First-principles data

Crystal	Space group	Case	Method	Remark	Result
LiPb2O6I	Fm-3m, No. 225	-	PBE	-	calculated lowest direct bandgap 2.295 eV
Al2NCl	P3m1, No. 156	pressure: 8 GPa	rVV10	-	calculated band gap 0.0 eV
W3ReSe8	P-6m2, No. 187	pressure: 1.5 GPa	PBE+D3(BJ)	doubtful: the average over energy may be far from the value at the Fermi level itself, and can even change the other way	density of states N(E) averaged over approximately EF ± 0.4 eV 0.247 states/eV per atom
Pb7SnS4Se4	Cmmm, No. 65	ε_biax = -1.5% in the (100) plane, all other strains zero	PBE	-	calculated band gap 0.0 eV